crystal  space group  case  theory  remark  result
ZrNiGe (zirconium nickel germanide)  P63mc  (11-20) surface, t_film = 4.1 Å  TASK  -  near-Fermi-level density of states (DOS, window half-width ≈ 0.2 eV) 0.348 states/eV per atom
CaYRh4Sn2 intermetallic  P-6m2  (11-20) surface, t_film = 8.9 Å  r2SCAN+SOC  -  near-Fermi-level density of states (DOS, window half-width ≈ 0.2 eV) 0.615 states/eV per atom
FeZn2 intermetallic  I4/mmm  (110) surface, t_film = 5.5 Å  PBEsol  -  near-Fermi-level density of states (DOS, window half-width ≈ 0.2 eV) 0.726 states/eV per atom; maximum local spin moment 2.376 Bohr magnetons
SrAs  P-6m2  (11-20) surface, 7.2 Å film  r2SCAN  doubtful  near-Fermi-level density of states (DOS, window half-width ≈ 0.2 eV) 0.443 states/eV per atom
Au8AgIn2 intermetallic  Immm  (001) surface, t_film = 11.8 Å  PBEsol  -  near-Fermi-level density of states (DOS, window half-width ≈ 0.2 eV) 0.361 states/eV per atom
CaAg2In intermetallic  Fm-3m  -  HSEsol  -  near-Fermi-level density of states (DOS, window half-width ≈ 0.2 eV) 0.364 states/eV per atom; average Fermi velocity 9.329 10⁵ m/s
SrLaZn2Si2 (strontium lanthanum zinc silicide)  P-3m1  (11-20) surface, t_film = 8.4 Å  HSE06  -  near-Fermi-level density of states (DOS, window half-width ≈ 0.2 eV) 0.324 states/eV per atom
Ni4AgAl5  P4/mmm  (110) surface, 8.1 Å film  r2SCAN  -  near-Fermi-level density of states (DOS, window half-width ≈ 0.2 eV) 0.451 states/eV per atom
PtAg intermetallic  Pmmn  (010) surface, t_film = 7.1 Å  LDA  -  near-Fermi-level density of states (DOS, window half-width ≈ 0.2 eV) 0.615 states/eV per atom
Sr2PtZn intermetallic  P21/m  -  r2SCAN+SOC  -  near-Fermi-level density of states (DOS, window half-width ≈ 0.2 eV) 0.519 states/eV per atom
Zr2Pt2Ga intermetallic  C2/c  (010) surface, t_film = 8.4 Å  HSE06  -  near-Fermi-level density of states (DOS, window half-width ≈ 0.2 eV) 0.608 states/eV per atom
CdSn3Te4 (cadmium tin telluride)  P4/mmm  -  PBEsol  -  near-Fermi-level density of states (DOS, window half-width ≈ 0.2 eV) 0.188 states/eV per atom; Hill shear modulus 23.36 GPa; Young's modulus (Voigt–Reuss–Hill average) 60.44 GPa; single-crystal elastic constant C11 77.20 GPa; single-crystal elastic constant C12 51.03 GPa; single-crystal elastic constant C13 18.08 GPa